Simulation summary

With r2SCAN, we obtain for an In atom (with a share of the trapped electrons; neighbours O at 2.08, 2.27 and 2.52 Å; nearest metal Ga at 2.68 Å; 3.38 Å from the defect) at an O vacancy holding one H (charge -1; as H on metal; the missing O was bonded to 2 In, 1 Ga and 1 Zn; nearest metals Zn at 1.9 Å, Ga at 2.0 Å, In at 2.6 Å, In at 2.8 Å and Ga at 3.2 Å) in low-density amorphous InGaZnO4 (5.53 g/cm³) (remark: a learned potential made the glass; metals trap two of the electrons, and in HSE06 such forms are almost never as stable as charge +1) an excess s-electron population in the atomic sphere over that of the same atom in the absence of the defect of 0.26.